Calculated properties

a-(SiO2)0.95(SrO)0.05 by DFT (r2SCAN) (remark: a learned potential made the glass) -> theoretical electronic gap counting tail states 4.699 eV